Calculated properties

Task: estimate the r2SCAN+rVV10 result for a cobalt substitutional on gallium in GaAlSb$_2$ (P$\bar{4}$m2, tetragonal) (an ordered alloy).
Answer: QTAIM charge of the Co atom with the defect in the 0 charge state 0.24 e and QTAIM charge of the Co atom with the defect in the -1 charge state 0.29 e

Q: What does PBEsol ΔSCF on r2SCAN+rVV10 geometries give for a Si atom (in a molecule with no bond to the surface; bonded to O and 3 C) of intact adsorbed SiMe3(OEt) on hydroxylated α-Al2O3(0001), with 15.3 bridging OH per nm² (coverage 0.73 per nm²) (remark: not checked against measurements)?
A: The core-level Si 2p3/2 binding-energy shift (relative to Si bonded to O and 3 C in gaseous SiMe3(OEt)) is -0.56 eV.

Q: What does r2SCAN+rVV10 give for Mg/Si co-substituted GaN in the layered hexagonal phase, kept flat, with cation-site fractions of 8.33% and 8.33%, respectively (clamped to the wurtzite phase's (0001) plane at 0% biaxial strain, one quasi-random Ga40Mg4Si4N48 cell) (remark: not checked against measurements)?
A: The lattice parameter a is 3.170 Å and the unit-cell edge c is 4.961 Å.

Q: What does HISS give for Pt_Si + H near the Si$_3$N$_4$/Si(001) interface (3.9 Å into the Si from interface 1) (remark: one site in one model; not checked against measurements)?
A: The passivation energy relative to H$_2$ molecules (negative if exothermic) with the Fermi level at Si midgap is 0.17 eV.

Q: What does ωB97M-V/SMD//B3LYP-D4 give for Si–N bond cleavage in SiF$_3$-NHSi(CH$_3$)$_3$ (a cluster model of SiCN) by HF in aqueous solution (3 further explicit waters, etchant at 1 mol/L, associative path) (remark: this method missed its lab check; ωB97M-V's Si-N barriers are far below those from measured etch rates)?
A: The gas-phase electronic contribution to the activation free energy at 25 °C is 104.2 kJ mol⁻¹, the continuum solvation term of the activation Gibbs energy ΔG‡ at 25 °C is -28.5 kJ mol⁻¹, the ΔZPE‡ at 25 °C is -8.3 kJ mol⁻¹, the thermal enthalpy component of the free energy barrier at 25 °C is -0.7 kJ mol⁻¹ and the -TΔS term in the Gibbs free energy barrier at 25 °C is 0.1 kJ mol⁻¹.

Q: What does r2SCAN+rVV10 give for the etch step (*C)2Si(OH)2 + H2O(g) → (*C)Si(OH)3 + *CH (H2O breaking the Si-C back bond; once the site has reacted with 1 H2O) on (0001) face of 4H-SiC with one hydrogen atom bonded to every surface silicon atom (0.98 nm² cell) (remark: on the hexagonally stacked one of this polytype's two terraces)?
A: The theoretical initial thin-slab band gap including surface states is 2.78 eV, the theoretical E$_g$ of the thin slab at the TS, surface states included is 2.15 eV and the theoretical band gap of the thin slab with adsorbed products, including surface states is 2.81 eV.

Task: estimate the rev-vdW-DF2 result for the reaction SiHCl$_3$* → SiCl$_3$* + H* on Ni/Si-terminated NiSi(111) precovered with 1.9 (EtCp) per nm² (1.54 nm² cell) (remark: this method missed its lab check on clean surfaces' barriers; the saddle is mainly another motion than the bond's breaking; the clean surface's cell may differ in width).
Answer: difference in gas-referenced transition-state energy between the covered and clean surfaces (covered − clean) -0.12 eV

Q: What does PBEsol on r2SCAN geometries give for antimony interstitial in amorphous Ru$_{70}$Ta$_{30}$ (relaxed from the largest voids, mean over sites) (remark: not checked against measurements; a learned potential made the glass)?
A: The E$_{sol}$ vs. bulk Sb is 0.22 eV.

Q: What does rev-vdW-DF2 give for the AlH$_3$(N(CH$_3$)$_3$) adsorption complex on Al/Ni-terminated NiAl(110) with 3.2 PF$_3$/nm² pre-adsorbed (0.94 nm² cell)?
A: The maximum Al-H bond length within the adsorbate is 1.85 Å.

Task: estimate the one-shot HSE06 on r2SCAN+rVV10 orbitals and geometries result for a free-standing ($\bar{1}$11) slab of monoclinic (P21/c) ZrO$_2$ with 6 cation layers (2×1 cell, bare, doped with 2 Y for Zr and 1 O vacancy per 89 Å² cell, dopants in the outermost cation layer) (remark: not checked against measurements; the k-mesh can miss a band edge).
Answer: vacuum level on the side nearer the dopants minus the valence band edge energy 7.12 eV, ionisation potential of the surface furthest from the dopants 7.60 eV, EA (surface nearest the dopants) 2.04 eV, surface electron affinity on the side of the slab furthest from the dopant atoms 2.52 eV and theoretical VBM–CBM gap (counting any surface states) 5.08 eV

Task: estimate the HSE06 ΔSCF on r2SCAN+rVV10 geometries result for a C atom (bonded to 3 H and N; C-N 1.45 Å; one of 3 alike) of intact adsorbed HfCp(NMe2)3 on F-covered Si(100)-p(2×1) with all dimers doubly occupied (one F per dimer Si) (coverage 0.85 per nm²) (remark: its lab check passed, but had no case like this; partly dissociated, with a bond stretched by over 18%; at best metastable, as a reacted form is lower).
Answer: binding energy E$_b$ of the carbon 1s level with respect to the vacuum level of the surface without adsorbates (calibrated to one measured line) 291.55 eV

Task: estimate the binary-encounter-Bethe (BEB) theory on Hartree-Fock orbitals with an ωB97M-V threshold result for gaseous In(dmp) (name: (3-dimethylaminopropyl)indium) (remark: this method missed its lab check).
Answer: total electron ionization (EI) cross-section maximum 20.0 Å²

Task: estimate the HISS result for an intact Al-O bond near the Al$_2$O$_3$/4H-SiC interface on the (0001) face (1.3 Å into the amorphous Al2O3 from interface 1, the Si face, (0001), of 4H-SiC against Al2O3, total charge 0, reaction: Al-O + H2 → Al-H + H-O) (remark: one path at one site in one model; the bonds that change differ from those named; not checked against measurements).
Answer: relative energy of the initial state (zero: separated neutral site and H$_2$ gas molecule) 0.56 eV, saddle-point energy relative to the neutral site and H$_2$ at infinite separation 1.94 eV and final-state energy relative to the isolated neutral site and gas-phase H$_2$ 1.44 eV

Task: estimate the r2SCAN result for a germanium substitutional on hafnium in HfZrO$_4$ (Pc, monoclinic) (net spin 1 μB at charge +1 and 0 μB at charge 0).
Answer: mass-weighted lattice relaxation ΔQ between the +1 and 0 charge states 2.86 amu^½ Å and largest shift in atomic position between the relaxed +1 and 0 charge states 0.19 Å

Task: estimate the G0W0@ωB97X-D3(BJ)//ωB97X-D3(BJ) result for gaseous Y(iPr-fmd)2 (name: bis(N,N'-diisopropylformamidinato)yttrium) (remark: not checked against measurements).
Answer: binding energy of the occupied level numbered 25 from the HOMO, degenerate sets counted once 24.8 eV, binding energy of the occupied level numbered 26 from the HOMO, degenerate sets counted once 26.8 eV, binding energy of the occupied level numbered 27 from the HOMO, degenerate sets counted once 28.5 eV, binding energy of the occupied level numbered 28 from the HOMO, degenerate sets counted once 31.2 eV and binding energy of the occupied level numbered 29 from the HOMO, degenerate sets counted once 31.6 eV

Task: estimate the HSE06 on r2SCAN geometries result for an O atom (bonded to 3 In; 3.18 Å from the defect) at an O vacancy (charge 0; the missing O was bonded to 2 Ga and 1 Zn; nearest metals Ga at 1.3 Å, Zn at 1.9 Å, Ga at 2.7 Å, Zn at 2.8 Å and In at 3.4 Å) in amorphous In-Ga-Zn-O (In:Ga:Zn = 2:1:2) (remark: such values missed their lab check; a learned potential made the glass; includes a lasting rearrangement of the glass).
Answer: ¹⁷O NMR quadrupolar coupling parameter C_Q 4.85 MHz